Formula  Space group  Theory  Modulus of elasticity in shear [GPa]  Modulus of elasticity [GPa]
orthorhombic intermetallic Tc₃Co  Pmmn, orthorhombic  r2SCAN  150  385
Li3BN2  P42/mnm  r2SCAN  52  126